HSE06 gives Bi at the Sn position (next to 2 Si and 2 Sn) in Sn₄Ge₃Si₅ (Pm, #6) (1 in 8) a computed energy gap between occupied and unoccupied states of 0.000 eV.